Relaxed structures from a DFT study of these cases:
- H2 adsorbed on a full inhibitor layer of pyrrole (bound by pyrrole → C4H4N* + ½ H2; 3.9 per nm²) on bare TiN(100)
- the reaction C4H4N* + H2 → pyrrole + H* at a full inhibitor layer of pyrrole (bound by pyrrole → C4H4N* + ½ H2; 3.9 per nm²) on bare TiN(100)

They can include metastable forms and reference structures, such as a clean host or a free molecule. Learned potentials proposed many of the starting structures, and made any amorphous part.

A slab (C28H28N87Ti80), relaxed in r2SCAN+rVV10 with the first 80 atoms held:
223
Lattice="13.3585 0 0 0 13.3585 0 0 0 27.5" pbc="T T F"
N 0 0 6
N 6.679 0 6
Ti 4.676 0.668 6
Ti 11.355 0.668 6
N 2.672 1.336 6
N 9.351 1.336 6
Ti 0.668 2.004 6
Ti 7.347 2.004 6
N 5.343 2.672 6
N 12.023 2.672 6
Ti 3.34 3.34 6
Ti 10.019 3.34 6
N 1.336 4.008 6
N 8.015 4.008 6
Ti 6.011 4.676 6
Ti 12.691 4.676 6
N 4.008 5.343 6
N 10.687 5.343 6
Ti 2.004 6.011 6
Ti 8.683 6.011 6
N 0 6.679 6
N 6.679 6.679 6
Ti 4.676 7.347 6
Ti 11.355 7.347 6
N 2.672 8.015 6
N 9.351 8.015 6
Ti 0.668 8.683 6
Ti 7.347 8.683 6
N 5.343 9.351 6
N 12.023 9.351 6
Ti 3.34 10.019 6
Ti 10.019 10.019 6
N 1.336 10.687 6
N 8.015 10.687 6
Ti 6.011 11.355 6
Ti 12.691 11.355 6
N 4.008 12.023 6
N 10.687 12.023 6
Ti 2.004 12.691 6
Ti 8.683 12.691 6
Ti 0 0 8.112
Ti 6.679 0 8.112
N 4.676 0.668 8.112
N 11.355 0.668 8.112
Ti 2.672 1.336 8.112
Ti 9.351 1.336 8.112
N 0.668 2.004 8.112
N 7.347 2.004 8.112
Ti 5.343 2.672 8.112
Ti 12.023 2.672 8.112
N 3.34 3.34 8.112
N 10.019 3.34 8.112
Ti 1.336 4.008 8.112
Ti 8.015 4.008 8.112
N 6.011 4.676 8.112
N 12.691 4.676 8.112
Ti 4.008 5.343 8.112
Ti 10.687 5.343 8.112
N 2.004 6.011 8.112
N 8.683 6.011 8.112
Ti 0 6.679 8.112
Ti 6.679 6.679 8.112
N 4.676 7.347 8.112
N 11.355 7.347 8.112
Ti 2.672 8.015 8.112
Ti 9.351 8.015 8.112
N 0.668 8.683 8.112
N 7.347 8.683 8.112
Ti 5.343 9.351 8.112
Ti 12.023 9.351 8.112
N 3.34 10.019 8.112
N 10.019 10.019 8.112
Ti 1.336 10.687 8.112
Ti 8.015 10.687 8.112
N 6.011 11.355 8.112
N 12.691 11.355 8.112
Ti 4.008 12.023 8.112
Ti 10.687 12.023 8.112
N 2.004 12.691 8.112
N 8.683 12.691 8.112
Ti 4.682 0.7 10.233
Ti 11.359 0.66 10.228
Ti 0.663 2.009 10.221
Ti 7.342 2.002 10.225
Ti 3.347 3.336 10.225
Ti 10.018 3.325 10.242
N 8.018 4.008 10.248
Ti 6.006 4.638 10.234
Ti 12.685 4.69 10.228
N 4.014 5.351 10.246
Ti 1.994 6.013 10.198
Ti 8.696 6.03 10.208
N 6.679 6.669 10.248
Ti 11.358 7.338 10.219
Ti 4.688 7.383 10.234
N 2.673 8.015 10.249
Ti 0.67 8.691 10.229
Ti 7.354 8.678 10.224
N 12.023 9.357 10.248
Ti 3.325 10.022 10.226
Ti 10.014 10.008 10.236
N 8.015 10.686 10.248
Ti 6.003 11.316 10.236
Ti 12.711 11.371 10.227
N 4.005 12.03 10.249
Ti 1.978 12.678 10.23
Ti 8.686 12.709 10.205
N 6.673 13.348 10.249
N 13.356 0.008 10.258
N 2.667 1.333 10.255
N 9.352 1.336 10.261
N 5.342 2.669 10.255
N 12.023 2.675 10.256
N 1.337 4.014 10.254
N 10.683 5.337 10.255
N 0.001 6.685 10.252
N 9.358 8.016 10.265
N 5.342 9.351 10.254
N 1.334 10.687 10.256
N 10.685 12.017 10.253
Ti 4.021 5.34 12.24
N 2.046 6.023 12.234
Ti 12.034 9.357 12.244
Ti 4.012 12.022 12.236
N 8.647 12.66 12.244
Ti 6.697 0 12.257
N 11.353 0.669 12.287
Ti 2.651 1.357 12.266
N 7.353 1.999 12.324
N 0.691 2.054 12.278
Ti 12.038 2.67 12.286
N 3.325 3.353 12.338
Ti 1.345 4.05 12.306
Ti 8.007 3.991 12.251
N 12.664 4.676 12.32
Ti 10.658 5.344 12.316
N 8.659 5.982 12.254
Ti 6.703 6.681 12.251
N 11.387 7.36 12.297
Ti 2.661 8.008 12.262
N 0.66 8.675 12.315
N 7.373 8.67 12.316
N 3.333 10.023 12.334
Ti 8.007 10.668 12.252
Ti 10.647 12.026 12.293
N 2.006 12.698 12.33
N 4.668 0.656 12.359
Ti 9.374 1.343 12.413
N 10.014 3.331 12.393
N 6.016 4.676 12.363
Ti 13.347 6.668 12.395
N 4.677 7.337 12.354
Ti 9.389 8.027 12.426
N 10.018 10.015 12.388
N 6.009 11.355 12.36
N 12.679 11.365 12.352
Ti 13.344 13.354 12.423
Ti 5.325 2.657 12.469
Ti 5.333 9.335 12.453
Ti 1.332 10.699 12.479
N 13.323 0.512 14.43
N 9.414 0.742 14.44
N 0.437 6.297 14.417
N 9.551 7.418 14.443
N 5.255 2.613 14.512
H 0.286 4.154 14.526
N 5.441 9.252 14.489
N 1.26 10.63 14.501
H 11.344 6.233 14.594
H 11.114 12.789 14.61
H 11.514 1.66 14.672
C 0.922 5.02 14.664
C 10.262 6.244 14.688
C 10.038 12.894 14.73
H 4.538 0.639 14.933
C 12.57 1.578 14.898
H 5.94 4.595 14.911
H 4.802 7.259 14.889
H 12.508 10.759 14.861
H 6.17 11.213 14.883
H 1.906 13.161 14.948
C 8.17 0.666 15.006
H 7.486 1.502 14.961
C 1.33 7.155 14.997
C 8.329 7.247 15.019
H 7.594 8.038 14.993
H 1.156 8.222 14.989
H 3.345 10.429 14.977
C 1.165 0.577 15.088
C 4.851 1.589 15.34
C 5.597 3.665 15.334
C 5.172 8.18 15.307
C 5.911 10.257 15.303
C 0.128 10.599 15.289
C 2.097 5.082 15.41
C 9.47 5.361 15.425
C 2.337 10.491 15.356
C 9.191 12.081 15.477
C 8.233 5.997 15.629
C 2.356 6.449 15.621
C 7.996 12.807 15.654
H 2.664 4.241 15.784
H 9.779 4.4 15.811
C 13.277 2.26 15.878
H 9.431 11.111 15.887
C 1.176 1.638 15.984
H 7.397 5.627 16.2
H 3.147 6.885 16.208
H 7.137 12.526 16.241
H 12.912 3.089 16.465
C 5.456 8.499 16.619
C 5.933 9.833 16.617
C 0.478 10.447 16.614
H 1.985 1.893 16.651
C 4.942 1.979 16.66
C 5.42 3.313 16.657
C 1.893 10.384 16.656
H 13.155 10.399 17.449
H 4.698 1.374 17.52
H 5.612 3.937 17.517
H 5.343 7.851 17.475
H 2.519 10.263 17.527
H 6.247 10.411 17.473

A slab (C28H30N87Ti80), relaxed in r2SCAN+rVV10 with the first 80 atoms held:
225
Lattice="13.3585 0 0 0 13.3585 0 0 0 27.5" pbc="T T F"
N 0 0 6
N 6.679 0 6
Ti 4.676 0.668 6
Ti 11.355 0.668 6
N 2.672 1.336 6
N 9.351 1.336 6
Ti 0.668 2.004 6
Ti 7.347 2.004 6
N 5.343 2.672 6
N 12.023 2.672 6
Ti 3.34 3.34 6
Ti 10.019 3.34 6
N 1.336 4.008 6
N 8.015 4.008 6
Ti 6.011 4.676 6
Ti 12.691 4.676 6
N 4.008 5.343 6
N 10.687 5.343 6
Ti 2.004 6.011 6
Ti 8.683 6.011 6
N 0 6.679 6
N 6.679 6.679 6
Ti 4.676 7.347 6
Ti 11.355 7.347 6
N 2.672 8.015 6
N 9.351 8.015 6
Ti 0.668 8.683 6
Ti 7.347 8.683 6
N 5.343 9.351 6
N 12.023 9.351 6
Ti 3.34 10.019 6
Ti 10.019 10.019 6
N 1.336 10.687 6
N 8.015 10.687 6
Ti 6.011 11.355 6
Ti 12.691 11.355 6
N 4.008 12.023 6
N 10.687 12.023 6
Ti 2.004 12.691 6
Ti 8.683 12.691 6
Ti 0 0 8.112
Ti 6.679 0 8.112
N 4.676 0.668 8.112
N 11.355 0.668 8.112
Ti 2.672 1.336 8.112
Ti 9.351 1.336 8.112
N 0.668 2.004 8.112
N 7.347 2.004 8.112
Ti 5.343 2.672 8.112
Ti 12.023 2.672 8.112
N 3.34 3.34 8.112
N 10.019 3.34 8.112
Ti 1.336 4.008 8.112
Ti 8.015 4.008 8.112
N 6.011 4.676 8.112
N 12.691 4.676 8.112
Ti 4.008 5.343 8.112
Ti 10.687 5.343 8.112
N 2.004 6.011 8.112
N 8.683 6.011 8.112
Ti 0 6.679 8.112
Ti 6.679 6.679 8.112
N 4.676 7.347 8.112
N 11.355 7.347 8.112
Ti 2.672 8.015 8.112
Ti 9.351 8.015 8.112
N 0.668 8.683 8.112
N 7.347 8.683 8.112
Ti 5.343 9.351 8.112
Ti 12.023 9.351 8.112
N 3.34 10.019 8.112
N 10.019 10.019 8.112
Ti 1.336 10.687 8.112
Ti 8.015 10.687 8.112
N 6.011 11.355 8.112
N 12.691 11.355 8.112
Ti 4.008 12.023 8.112
Ti 10.687 12.023 8.112
N 2.004 12.691 8.112
N 8.683 12.691 8.112
Ti 4.685 0.696 10.236
Ti 11.352 0.663 10.225
N 2.671 1.331 10.25
Ti 0.659 1.994 10.188
Ti 7.34 2 10.231
N 12.023 2.677 10.249
Ti 3.359 3.332 10.218
Ti 10.021 3.327 10.237
N 1.339 4.015 10.242
N 8.018 4.006 10.249
Ti 6.006 4.645 10.236
Ti 12.684 4.697 10.224
N 4.006 5.353 10.247
Ti 1.985 6.036 10.233
Ti 8.698 6.029 10.199
N 6.677 6.669 10.25
Ti 11.372 7.339 10.236
Ti 4.679 7.382 10.24
N 2.672 8.016 10.231
Ti 0.677 8.69 10.234
Ti 7.349 8.676 10.226
N 12.024 9.357 10.249
Ti 3.323 10.008 10.242
Ti 10.011 10.007 10.238
N 8.014 10.684 10.25
Ti 6 11.318 10.243
Ti 12.707 11.367 10.232
Ti 1.988 12.677 10.226
Ti 8.689 12.704 10.211
N 13.354 0.002 10.261
N 9.35 1.337 10.261
N 5.346 2.669 10.256
N 10.684 5.34 10.251
N 0.001 6.687 10.254
N 9.36 8.015 10.269
N 5.341 9.349 10.26
N 1.335 10.69 10.257
N 4.007 12.026 10.254
N 10.686 12.017 10.256
N 6.675 13.347 10.251
N 0.686 2.046 12.187
Ti 1.33 4.013 12.242
Ti 4.014 5.336 12.24
N 8.663 5.976 12.214
Ti 12.033 9.358 12.244
Ti 6.697 0 12.257
N 11.355 0.671 12.278
Ti 2.653 1.359 12.272
N 7.352 2.001 12.339
Ti 12.047 2.679 12.292
N 3.319 3.35 12.315
Ti 8.009 3.999 12.257
Ti 10.666 5.338 12.305
N 2.012 6.002 12.337
Ti 6.706 6.673 12.263
N 11.377 7.362 12.318
Ti 2.657 8.029 12.281
N 0.664 8.708 12.3
N 7.368 8.67 12.315
N 3.34 10.027 12.327
Ti 8.008 10.663 12.255
Ti 4.006 12.02 12.255
Ti 10.653 12.029 12.299
N 2.004 12.711 12.299
N 8.651 12.66 12.257
Ti 13.351 0.008 12.393
N 4.67 0.659 12.368
Ti 9.382 1.351 12.409
N 10.023 3.33 12.382
N 6.015 4.675 12.355
N 12.689 4.679 12.353
N 4.677 7.331 12.359
Ti 9.383 8.015 12.424
N 10.017 10.009 12.394
N 6.01 11.353 12.367
N 12.684 11.37 12.384
Ti 5.33 2.664 12.467
Ti 0.004 6.659 12.465
Ti 5.342 9.321 12.473
Ti 1.323 10.718 12.491
H 2.537 8.544 14.338
N 0.048 0.752 14.418
N 9.457 0.786 14.448
N 9.403 7.296 14.446
H 2.364 7.8 14.386
N 5.152 2.732 14.513
N 0.138 6.762 14.505
N 5.442 9.207 14.515
N 1.472 10.861 14.508
H 11.572 1.844 14.65
H 11.198 6.125 14.628
H 11.201 12.893 14.615
C 12.658 1.891 14.653
C 10.112 6.121 14.658
H 3.613 10.745 14.745
C 10.124 12.964 14.749
H 2.096 0.301 14.805
C 1.331 1.07 14.779
H 5.175 4.856 14.795
H 6.509 11.031 14.824
H 1.672 5.314 14.929
C 8.133 7.048 14.881
H 7.393 7.836 14.884
H 12.151 8.387 14.904
H 4.952 0.666 15.045
C 8.221 0.675 15.022
H 7.507 1.484 14.964
H 4.495 7.355 15.031
C 0.107 2.914 15.149
H 12.797 11.1 15.111
C 1.417 2.396 15.214
C 4.981 3.889 15.241
C 9.281 5.152 15.223
C 2.67 11.026 15.19
C 1.075 6.131 15.305
C 12.958 7.77 15.278
C 6.133 10.128 15.275
C 4.904 1.692 15.382
C 8.009 5.741 15.358
C 5.051 8.209 15.382
C 0.474 11.133 15.412
H 13.137 3.889 15.481
C 9.309 12.133 15.512
H 2.302 2.881 15.602
H 9.582 4.167 15.553
C 8.089 12.818 15.685
H 7.136 5.298 15.811
H 9.582 11.175 15.93
H 7.237 12.507 16.269
C 4.651 3.59 16.548
C 1.114 6.719 16.549
C 0.17 7.778 16.53
C 2.417 11.39 16.497
C 4.61 2.177 16.639
C 6.172 9.726 16.594
C 1.009 11.457 16.638
C 5.473 8.496 16.661
H 4.473 4.302 17.34
H 13.302 8.464 17.329
H 3.163 11.553 17.259
H 1.752 6.43 17.37
H 6.643 10.252 17.411
H 4.379 1.585 17.512
H 5.3 7.892 17.539
H 0.453 11.714 17.527

A slab (C28H30N87Ti80), relaxed in r2SCAN+rVV10 with the first 80 atoms held:
225
Lattice="13.3585 0 0 0 13.3585 0 0 0 27.5" pbc="T T F"
N 0 0 6
N 6.679 0 6
Ti 4.676 0.668 6
Ti 11.355 0.668 6
N 2.672 1.336 6
N 9.351 1.336 6
Ti 0.668 2.004 6
Ti 7.347 2.004 6
N 5.343 2.672 6
N 12.023 2.672 6
Ti 3.34 3.34 6
Ti 10.019 3.34 6
N 1.336 4.008 6
N 8.015 4.008 6
Ti 6.011 4.676 6
Ti 12.691 4.676 6
N 4.008 5.343 6
N 10.687 5.343 6
Ti 2.004 6.011 6
Ti 8.683 6.011 6
N 0 6.679 6
N 6.679 6.679 6
Ti 4.676 7.347 6
Ti 11.355 7.347 6
N 2.672 8.015 6
N 9.351 8.015 6
Ti 0.668 8.683 6
Ti 7.347 8.683 6
N 5.343 9.351 6
N 12.023 9.351 6
Ti 3.34 10.019 6
Ti 10.019 10.019 6
N 1.336 10.687 6
N 8.015 10.687 6
Ti 6.011 11.355 6
Ti 12.691 11.355 6
N 4.008 12.023 6
N 10.687 12.023 6
Ti 2.004 12.691 6
Ti 8.683 12.691 6
Ti 0 0 8.112
Ti 6.679 0 8.112
N 4.676 0.668 8.112
N 11.355 0.668 8.112
Ti 2.672 1.336 8.112
Ti 9.351 1.336 8.112
N 0.668 2.004 8.112
N 7.347 2.004 8.112
Ti 5.343 2.672 8.112
Ti 12.023 2.672 8.112
N 3.34 3.34 8.112
N 10.019 3.34 8.112
Ti 1.336 4.008 8.112
Ti 8.015 4.008 8.112
N 6.011 4.676 8.112
N 12.691 4.676 8.112
Ti 4.008 5.343 8.112
Ti 10.687 5.343 8.112
N 2.004 6.011 8.112
N 8.683 6.011 8.112
Ti 0 6.679 8.112
Ti 6.679 6.679 8.112
N 4.676 7.347 8.112
N 11.355 7.347 8.112
Ti 2.672 8.015 8.112
Ti 9.351 8.015 8.112
N 0.668 8.683 8.112
N 7.347 8.683 8.112
Ti 5.343 9.351 8.112
Ti 12.023 9.351 8.112
N 3.34 10.019 8.112
N 10.019 10.019 8.112
Ti 1.336 10.687 8.112
Ti 8.015 10.687 8.112
N 6.011 11.355 8.112
N 12.691 11.355 8.112
Ti 4.008 12.023 8.112
Ti 10.687 12.023 8.112
N 2.004 12.691 8.112
N 8.683 12.691 8.112
Ti 4.676 0.702 10.241
Ti 11.362 0.661 10.225
N 2.669 1.331 10.231
Ti 0.671 2.001 10.235
Ti 7.342 2.001 10.223
N 12.025 2.673 10.249
Ti 3.346 3.327 10.229
Ti 10.02 3.324 10.242
N 8.019 4.007 10.248
Ti 6.007 4.642 10.231
Ti 12.684 4.687 10.223
N 4.013 5.351 10.245
Ti 1.993 6.013 10.2
Ti 8.695 6.03 10.203
N 6.679 6.67 10.247
Ti 11.359 7.34 10.222
Ti 4.691 7.385 10.232
N 2.673 8.015 10.247
Ti 0.668 8.689 10.23
Ti 7.354 8.678 10.224
N 12.024 9.358 10.249
Ti 3.322 10.024 10.23
Ti 10.015 10.006 10.236
N 8.015 10.686 10.248
Ti 6 11.318 10.238
Ti 12.713 11.373 10.234
Ti 1.981 12.69 10.244
Ti 8.688 12.707 10.202
N 6.672 13.349 10.248
N 0 0.007 10.267
N 9.353 1.336 10.258
N 5.344 2.67 10.256
N 1.336 4.012 10.254
N 10.683 5.338 10.253
N 0 6.683 10.254
N 9.358 8.016 10.266
N 5.341 9.352 10.254
N 1.334 10.69 10.26
N 4.003 12.032 10.253
N 10.686 12.016 10.253
Ti 4.02 5.338 12.238
N 2.044 6.017 12.245
N 8.663 5.981 12.239
Ti 12.034 9.353 12.248
Ti 4.009 12.023 12.244
N 8.646 12.659 12.24
N 11.348 0.669 12.269
Ti 2.662 1.37 12.278
N 0.689 2.048 12.29
N 7.356 2 12.324
Ti 12.038 2.668 12.29
N 3.333 3.363 12.328
Ti 8.013 3.996 12.251
Ti 1.337 4.053 12.307
N 12.66 4.675 12.305
Ti 10.661 5.344 12.31
Ti 6.702 6.68 12.253
N 11.384 7.36 12.305
Ti 2.662 8.008 12.255
N 0.661 8.665 12.315
N 7.37 8.672 12.318
N 3.331 10.024 12.336
Ti 8.008 10.669 12.252
Ti 10.647 12.025 12.292
Ti 6.695 13.356 12.254
N 4.68 0.66 12.362
Ti 9.368 1.34 12.405
N 10.014 3.33 12.389
N 6.019 4.679 12.357
Ti 13.35 6.668 12.404
N 4.677 7.337 12.351
Ti 9.383 8.026 12.426
N 10.017 10.014 12.388
N 6.009 11.357 12.363
N 12.677 11.366 12.356
N 2.001 12.701 12.364
Ti 13.342 0 12.452
Ti 5.345 2.666 12.468
Ti 5.333 9.338 12.453
Ti 1.329 10.701 12.477
H 3.006 1.679 14.325
N 9.427 0.734 14.429
H 2.286 1.419 14.36
H 11.443 1.864 14.437
N 0.416 6.239 14.424
N 9.48 7.388 14.447
N 13.126 0.507 14.467
N 5.292 2.678 14.525
H 0.114 4.105 14.547
N 5.407 9.254 14.489
N 1.207 10.549 14.502
H 11.319 6.28 14.616
H 11.119 12.775 14.602
C 0.807 4.926 14.678
C 10.236 6.243 14.684
C 10.042 12.882 14.718
C 12.433 1.659 14.835
H 12.437 10.552 14.796
H 5.512 4.778 14.86
H 4.612 7.318 14.887
H 7.474 7.895 14.945
H 6.27 11.16 14.886
H 4.998 0.614 15.019
C 8.188 0.673 14.998
H 7.515 1.517 14.953
C 1.353 7.029 15.024
C 8.243 7.134 14.962
H 1.262 8.107 15.004
H 3.283 10.445 15.042
C 0.053 10.408 15.244
C 5.339 3.812 15.308
C 9.46 5.292 15.348
C 5.049 8.208 15.307
C 5.932 10.228 15.306
C 5.073 1.626 15.39
C 2.259 10.421 15.386
H 1.357 12.798 15.4
C 0.677 0.277 15.458
C 1.964 4.911 15.453
C 8.183 5.857 15.518
C 9.188 12.08 15.47
C 8.001 12.817 15.65
H 9.801 4.333 15.713
C 2.317 6.254 15.667
H 2.456 4.035 15.849
H 9.42 11.108 15.881
H 7.344 5.414 16.031
C 12.908 2.117 16.057
H 7.143 12.547 16.245
H 3.129 6.628 16.269
C 0.578 1.242 16.45
H 12.52 2.957 16.614
C 5.159 3.487 16.635
C 5.337 8.513 16.622
C 5.907 9.809 16.622
C 0.366 10.201 16.572
C 4.989 2.081 16.688
C 1.779 10.216 16.663
H 1.169 1.288 17.352
H 13.019 10.071 17.377
H 5.15 4.177 17.467
H 5.163 7.88 17.479
H 2.381 10.08 17.548
H 6.254 10.366 17.479
H 4.83 1.474 17.566

A slab (C28H28N87Ti80), relaxed in r2SCAN+rVV10 with the first 80 atoms held:
223
Lattice="13.3585 0 0 0 13.3585 0 0 0 27.5" pbc="T T F"
N 0 0 6
N 6.679 0 6
Ti 4.676 0.668 6
Ti 11.355 0.668 6
N 2.672 1.336 6
N 9.351 1.336 6
Ti 0.668 2.004 6
Ti 7.347 2.004 6
N 5.343 2.672 6
N 12.023 2.672 6
Ti 3.34 3.34 6
Ti 10.019 3.34 6
N 1.336 4.008 6
N 8.015 4.008 6
Ti 6.011 4.676 6
Ti 12.691 4.676 6
N 4.008 5.343 6
N 10.687 5.343 6
Ti 2.004 6.011 6
Ti 8.683 6.011 6
N 0 6.679 6
N 6.679 6.679 6
Ti 4.676 7.347 6
Ti 11.355 7.347 6
N 2.672 8.015 6
N 9.351 8.015 6
Ti 0.668 8.683 6
Ti 7.347 8.683 6
N 5.343 9.351 6
N 12.023 9.351 6
Ti 3.34 10.019 6
Ti 10.019 10.019 6
N 1.336 10.687 6
N 8.015 10.687 6
Ti 6.011 11.355 6
Ti 12.691 11.355 6
N 4.008 12.023 6
N 10.687 12.023 6
Ti 2.004 12.691 6
Ti 8.683 12.691 6
Ti 0 0 8.112
Ti 6.679 0 8.112
N 4.676 0.668 8.112
N 11.355 0.668 8.112
Ti 2.672 1.336 8.112
Ti 9.351 1.336 8.112
N 0.668 2.004 8.112
N 7.347 2.004 8.112
Ti 5.343 2.672 8.112
Ti 12.023 2.672 8.112
N 3.34 3.34 8.112
N 10.019 3.34 8.112
Ti 1.336 4.008 8.112
Ti 8.015 4.008 8.112
N 6.011 4.676 8.112
N 12.691 4.676 8.112
Ti 4.008 5.343 8.112
Ti 10.687 5.343 8.112
N 2.004 6.011 8.112
N 8.683 6.011 8.112
Ti 0 6.679 8.112
Ti 6.679 6.679 8.112
N 4.676 7.347 8.112
N 11.355 7.347 8.112
Ti 2.672 8.015 8.112
Ti 9.351 8.015 8.112
N 0.668 8.683 8.112
N 7.347 8.683 8.112
Ti 5.343 9.351 8.112
Ti 12.023 9.351 8.112
N 3.34 10.019 8.112
N 10.019 10.019 8.112
Ti 1.336 10.687 8.112
Ti 8.015 10.687 8.112
N 6.011 11.355 8.112
N 12.691 11.355 8.112
Ti 4.008 12.023 8.112
Ti 10.687 12.023 8.112
N 2.004 12.691 8.112
N 8.683 12.691 8.112
Ti 4.683 0.701 10.234
Ti 11.359 0.66 10.227
Ti 0.663 2.007 10.221
Ti 7.342 2.001 10.225
Ti 3.348 3.335 10.225
Ti 10.019 3.325 10.241
N 8.018 4.007 10.249
Ti 6.006 4.639 10.233
Ti 12.684 4.69 10.227
N 4.013 5.351 10.246
Ti 1.994 6.014 10.199
Ti 8.695 6.029 10.208
N 6.679 6.669 10.248
Ti 11.357 7.339 10.219
Ti 4.689 7.383 10.234
N 2.673 8.015 10.249
Ti 0.671 8.691 10.228
Ti 7.354 8.678 10.223
N 12.024 9.357 10.248
Ti 3.325 10.021 10.227
Ti 10.013 10.007 10.235
N 8.015 10.686 10.248
Ti 6.002 11.317 10.237
Ti 12.71 11.371 10.227
N 4.005 12.03 10.249
Ti 1.978 12.678 10.23
Ti 8.687 12.709 10.205
N 6.673 13.348 10.249
N 13.356 0.008 10.259
N 2.667 1.332 10.255
N 9.353 1.336 10.261
N 5.343 2.67 10.255
N 12.024 2.674 10.255
N 1.337 4.014 10.254
N 10.682 5.338 10.255
N 0 6.685 10.252
N 9.358 8.015 10.265
N 5.342 9.351 10.254
N 1.335 10.687 10.255
N 10.685 12.016 10.253
Ti 4.021 5.339 12.241
N 2.046 6.022 12.235
Ti 12.033 9.357 12.243
Ti 4.011 12.021 12.236
N 8.647 12.66 12.244
Ti 6.696 0 12.257
N 11.353 0.669 12.286
Ti 2.652 1.358 12.266
N 7.354 2 12.324
N 0.691 2.054 12.278
Ti 12.039 2.668 12.287
N 3.325 3.354 12.336
Ti 1.344 4.05 12.306
Ti 8.008 3.991 12.251
N 12.664 4.676 12.319
Ti 10.66 5.343 12.316
N 8.659 5.982 12.252
Ti 6.702 6.681 12.251
N 11.387 7.36 12.298
Ti 2.662 8.008 12.262
N 0.66 8.675 12.315
N 7.372 8.67 12.315
N 3.333 10.023 12.334
Ti 8.008 10.668 12.253
Ti 10.648 12.026 12.291
N 2.006 12.698 12.331
N 4.669 0.657 12.359
Ti 9.374 1.343 12.414
N 10.014 3.331 12.392
N 6.016 4.676 12.363
Ti 13.348 6.67 12.395
N 4.677 7.336 12.354
Ti 9.389 8.026 12.425
N 10.018 10.015 12.386
N 6.009 11.355 12.36
N 12.679 11.364 12.353
Ti 13.345 13.352 12.423
Ti 5.325 2.658 12.469
Ti 5.335 9.336 12.453
Ti 1.33 10.698 12.479
N 13.319 0.513 14.43
N 9.414 0.745 14.441
N 0.434 6.3 14.416
N 9.545 7.413 14.442
N 5.249 2.617 14.512
H 0.276 4.158 14.524
N 5.442 9.252 14.488
N 1.262 10.629 14.501
H 11.344 6.238 14.595
H 11.11 12.788 14.613
H 11.511 1.662 14.666
C 0.913 5.022 14.666
C 10.261 6.242 14.685
C 10.034 12.896 14.733
H 4.565 0.63 14.93
C 12.566 1.58 14.893
H 5.893 4.612 14.911
H 4.775 7.269 14.889
H 12.511 10.757 14.865
H 6.199 11.203 14.881
C 8.17 0.674 15.004
H 7.488 1.513 14.958
C 1.328 7.155 15.001
C 8.321 7.232 15.012
H 7.582 8.02 14.987
H 1.158 8.223 14.991
H 3.349 10.428 14.973
H 1.9 13.159 14.953
C 1.158 0.575 15.092
C 4.854 1.587 15.338
C 5.561 3.677 15.333
C 5.161 8.184 15.306
C 5.929 10.25 15.301
C 0.132 10.601 15.293
C 2.084 5.08 15.418
C 9.471 5.351 15.414
C 2.341 10.492 15.354
C 9.184 12.088 15.48
C 8.229 5.979 15.614
C 2.348 6.445 15.63
C 7.991 12.817 15.654
H 2.647 4.237 15.794
H 9.783 4.389 15.796
C 13.272 2.262 15.876
H 9.421 11.117 15.892
C 1.169 1.637 15.987
H 7.393 5.599 16.18
H 3.138 6.878 16.221
H 7.13 12.54 16.241
H 12.907 3.092 16.462
C 5.452 8.498 16.618
C 5.948 9.824 16.615
C 0.485 10.453 16.616
H 1.976 1.89 16.656
C 4.922 1.984 16.658
C 5.375 3.327 16.656
C 1.901 10.39 16.656
H 4.68 1.377 17.517
H 5.544 3.958 17.516
H 5.331 7.851 17.474
H 2.528 10.271 17.526
H 6.274 10.398 17.47
H 13.164 10.407 17.453
